{"compound": "LiAlS2", "space_group": "P-4m2", "method": "HSEsol", "calculated smallest direct gap [eV]": 4.26, "D_calc [g/cc]": 2.13}
{"compound": "tetragonal CaOs2P2", "space_group": "I4/mmm", "method": "r2SCAN+rVV10", "D_calc [g/cc]": 10.02, "signed distance to the hull of all other phases (positive above) [meV/atom]": -26, "atomisation energy per atom [eV per atom]": 6.03, "DOS at EF [per eV per atom]": 0.26}
{"compound": "orthorhombic Bi2K2Pd", "space_group": "Cmcm", "method": "r2SCAN meta-GGA", "D_calc [g/cc]": 5.39, "atomisation energy per atom [eV per atom]": 2.45, "DOS at EF [per eV per atom]": 0.453}
{"compound": "tetragonal RhSn4", "space_group": "I41/amd", "method": "r2SCAN meta-GGA", "magnetic moment per atom [μB per atom]": 0.00}
{"compound": "cubic perovskite rubidium manganese trichloride", "method": "r2SCAN+U", "magnetic moment per atom [μB per atom]": 0.00}
{"compound": "tetragonal BiCaHSr", "space_group": "P4/nmm", "method": "r2SCAN meta-GGA", "cell volume per atom [Å^3/atom]": 26.1}
{"compound": "rhombohedral Sc2SnTe", "space_group": "R-3m", "method": "DFT (PBE)", "cell volume per atom [Å^3/atom]": 25.8}
{"compound": "BaXeF8", "space_group": "P1", "method": "r2SCAN meta-GGA", "cell volume per atom [Å^3/atom]": 15.3}
{"compound": "tetragonal lithium scandate", "space_group": "I41/amd", "method": "AFQMC on the volume (with the RPA's size correction and r2SCAN's curve)", "auxiliary-field QMC bulk modulus B [GPa]": 126, "equilibrium volume V0 from auxiliary-field QMC [Å^3/atom]": 10.12}
{"compound": "orthorhombic CoLa2O4", "method": "r2SCAN+U", "magnetic moment per atom [μB per atom]": 0.00}
{"compound": "Li3AlS3", "space_group": "P1", "method": "r2SCAN+rVV10", "magnetic moment per atom [μB per atom]": 0.00}
{"compound": "tetragonal Li2Mg4MnNiO8", "space_group": "I4/mmm", "method": "r2SCAN+rVV10", "cell volume per atom [Å^3/atom]": 8.6}